Calculated properties

Task: estimate the HSE06 result for Ca$_2$BiAlO$_6$ in P2$_1$/c.
Answer: optical dielectric constant 4.06, n 2.02, optical anisotropy Δn 0.013, sub-bandgap reflectance 0.113 and optical polarizability 14.1 Å³ per formula unit

Q: What does r²SCAN+SOC give for BaCu$_2$F$_8$ in C2 (remark: The undoped crystal's own electrons and holes change the coefficient by 10 μV/K or more up to 10¹⁹ per cm³ at 900 K, and the second set's often at heavier doping and lower temperature too. Those values hang on the gap, and on giving electrons and holes the same relaxation time. r2SCAN usually makes a gap too narrow. HSE06 gives these bands a gap of 3.42 eV; The holes are so heavy that they may hop rather than move in bands, which the calculation assumes)?
A: The undoped conductivity σ divided by scattering time τ at 600 K is 8.3e-05 ×10¹⁸ per Ω m s and the undoped conductivity σ divided by scattering time τ at 900 K is 0.0060 ×10¹⁸ per Ω m s.

Q: What does r²SCAN+rVV10 give for ThSe3 in P21/m (at 300 K)?
A: The median heat-carrier MFP is 33 nm, the median heat-carrier speed is 1.4 km/s and the median heat-carrier lifetime is 21 ps.

Task: estimate the r²SCAN+U and HSE06 result for Mn$_2$TiO$_4$ (manganese orthotitanate) in P4$_3$22.
Answer: max. longitudinal piezo coefficient e 0.00 C m⁻², piezoelectric coefficient d$_{33}$ maximized over crystal orientation 0.0 pC/N, max. shear d coefficient 0.2 pC/N, magnitude of the hydrostatic piezoelectric strain constant 0.0 pC/N, longitudinal g$_{max}$ 0.0 mV m/N and maximum piezoelectric coupling k² for the thickness mode 0.0 %